r2SCAN+rVV10 gives the reaction C2H5* + H* → C2H6(g) (recombinative desorption) at two bonded surface atoms (In-C2H5 and N-H) on otherwise clean InN(10-10) (1.61 nm² cell) a d(C–H) at the TS (bond formed) of 1.39 Å, a d(In–C) at the TS (bond cleaved) of 2.46 Å, a d(N–H) at the TS (bond cleaved) of 1.42 Å and a lower bound on ν‡ (imaginary mode, absolute value) of 1593 cm⁻¹.
r2SCAN+rVV10 predicts that the reaction B(C2H5)3(g) + H* → B(C2H5)2* + C2H6(g) (exchange with a surface group; the molecule's C atom bonds to the surface group's H atom, and the rest of the molecule stays on the surface) at a surface Ga atom on H-covered GaN(0001) (H on three top atoms in four, 1.05 nm² cell) has a d(C–H) at the TS (bond formed) of 1.44 Å, a d(B–C) at the TS (bond cleaved) of 1.91 Å, a d(Ga–H) at the TS (bond cleaved) of 1.93 Å and a lower bound on ν‡ (imaginary mode, absolute value) of 879 cm⁻¹.